formula; symmetry; system; functional; remark; result; lab value
C2 Hf1 N2 Ti3(11-20) surface; R3m, #160; 6.1 Å thin film; PBEsol; -; DOS near E_F (about ±0.2 eV) 0.506 states/eV per atom; -
S2 Sn1; R-3m, #166; -; optB88-vdW+U; -; "theoretical widest band gap in the vicinity of the Fermi level 1.348 eV; theoretical energy gap between occupied and unoccupied states 1.348 eV"; S2 Sn1 (CdI2 type, P-3m1): band gap = 2.21 eV (indirect, optical absorption)
Mn1 Ta1 Ti2; P4/mmm, #123; -; r2SCAN; -; DOS near E_F (about ±0.4 eV) 0.962 states/eV per atom; -
ZrAu3Al2; P63/mmc; In substituting for Au (11-fold site), 1 in 18; r2SCAN; -; "lattice parameter a 4.441 Å; c-axis lattice parameter 12.43 Å; mean distance between the dopant and its 11 nearest neighbours 2.924 Å; relative change in volume per atom 0.907 %"; -
Cl2 Cs2 F3 Zn1; Cmmm, #65; -; r2SCAN; -; average volume per atom 22.8 Å3/atom; -
Fe1 Ir1 O4; I41md, #109; neutral Ir vacancy, periodic cell with 24 atoms; HSE06; doubtful: a label or description may not fit the structure that was computed; "total magnetization of the cell 1 μ_B; maximum local spin moment 2.745 μ_B"; -
K1 Li1 O2 Zn1(100) surface; C2/m, #12; 9.3 Å thin film; r2SCAN; -; ionization potential (IP) 2.95 eV; -
Bi2 Ga1 In2 P1; F222, #22; -; r2SCAN; -; DOS near E_F (about ±0.4 eV) 0.082 states/eV per atom; -